Calculated properties

Au1 Pd1, (001) slab, t_film ≈ 12 Å, surface ∥ parent {111}_cubic, outermost Pd → Pt by DFT (LDA) -> density of states within about 0.2 eV of the Fermi level 0.885 states/eV per atom
C1 Cr2 N1 Ti4 (P-3m1, no. 164), neutral C vacancy, supercell size: 32 atoms by DFT (r2SCAN) -> density of states within about 0.4 eV of the Fermi level 0.668 states/eV per atom, spin polarisation near the Fermi level 13.48 %, net spin moment of the cell 17.34 μB, largest spin moment on one atom 2.901 μB
As1 Li3 (Fm-3m, no. 225), (110) slab, 15.2 Å thick layer by HSE03 -> calculated band gap 1.6 eV
Al2 Si2 Sr1 (P-3m1, no. 164), neutral Sr-on-Al antisite defect, 45-atom simulation cell, with respect to the elemental phases by PBE+D4 (remark: doubtful: it includes the strain energy of another functional's geometry) -> formation energy 1.7 eV
As5 Ga6 P1 (P3m1, no. 156), Be substituting for Ga (site 4 of 6), 1 out of 18 by PET-OMat-S+D3(BJ) (machine-learned potential) -> substitution energy 0.6 eV
C2 V1 Zr1 (R-3m, no. 166), (10-10) slab, 5.4 Å thick layer by MACE-MPA-0 (machine-learned potential) -> surface energy 2.8 J/m²
RbZn4As3 (P4/mmm), neutral As interstitial, 32-atom cell, from the pure elements by DFT (PBE) -> formation energy 1.6 eV
hcp Ir, (0001) slab, 20.0 Å thick layer by DFT (r2SCAN) -> work function 5.6 eV [expt.: Ir (phase not stated): work function 5.4 eV (zero-temperature intercept of linear fit in T)]